Computed values

| Compound | Symmetry | System | Functional | Remark | Density of states within about 0.2 eV of the Fermi energy [states/eV per atom] |
|---|---|---|---|---|---|
| intermetallic La₂YGa | P4/mmm | on the lattice of La2YSn | WC | doubtful | 1.167 |
| rhombohedral Sb | R-3m | - | v2-sregTM | - | 0.063 |